Calculations on a neutral H interstitial in In5AsSb4 (space group Cm) (30-atom cell, from the pure elements) with DFT-HSE06 (remark: doubtful: it includes the strain energy of another functional's geometry) yield a formation energy of 1.44 eV.
Calculations on the neutral point defect Va_{Cr} in Cr₂WV (space group Fm3̄m) (32-atom supercell, referenced to the pure elements) with PET-OMat-S (machine-learned potential) yield a formation energy of 2.95 eV.
Calculations on a neutral Ta-on-W antisite (site 2 of 2) in Ti2TaW2N5 (space group P3m1) (40-atom cell, from the pure elements) with DFT-PBEsol yield a formation energy of -2.12 eV.
Calculations on the neutral point defect v_{Sn} (site 1 of 2) in HgSn₃Pb₂Te₆ (space group P1̄) (36-atom supercell, referenced to the pure elements) with DFT-PBEsol yield a formation energy of 0.94 eV.
With WC, we obtain for the neutral point defect v_{Al} in ordered ZrPdAgIn₀.₅Al₀.₅ (space group P4̄m2) (32-atom supercell, referenced to the pure elements) (remark: doubtful: it includes the strain energy of another functional's geometry) a formation energy of 3.13 eV.
Calculations on the neutral point defect v_{Se} (site 6 of 6) in ordered Mg₀.₅Cd₀.₅Se (space group P3m1) (48-atom supercell, referenced to the pure elements) with DFT (LDA) (remark: doubtful: it includes the strain energy of another functional's geometry) yield a formation energy of 4.23 eV.
Calculations on the neutral point defect v_{Zr} (site 3 of 3) in Zr₅C₄N (space group Immm) (30-atom supercell, referenced to the pure elements) with DFT-r2SCAN yield a formation energy of 7.80 eV.
Calculations on the neutral point defect Si_{Ge} (site 4 of 4) in ordered Sn₀.₂₅Si₀.₂₅Ge₀.₅ (space group P3m1) (32-atom supercell, referenced to the pure elements) with DFT-HSE06 (remark: doubtful: it includes the strain energy of another functional's geometry) yield a formation energy of 0.09 eV.
Calculations on a neutral C vacancy in Si4C (space group C2) (40-atom cell, Si-rich) with DFT-r2SCAN yield a formation energy of 2.74 eV.
With vdW-DF2, we obtain for the neutral point defect v_{S} (site 1 of 3) in ordered CsYS₁.₅Te₀.₅ (space group P3m1) (32-atom supercell, referenced to the pure elements) (remark: doubtful: it includes the strain energy of another functional's geometry) a formation energy of 5.50 eV.
Calculations on a neutral Al-on-Ti antisite in TiPtAl (space group P63/mmc) (36-atom cell, from the pure elements) with DFT-r2SCAN yield a formation energy of 0.48 eV.
Calculations on the neutral point defect v_{Cr} in Al₂CrTa₃C₂ (space group P3m1) (32-atom supercell, referenced to the pure elements) with DFT-HSE06 (remark: doubtful: it includes the strain energy of another functional's geometry) yield a formation energy of 0.89 eV.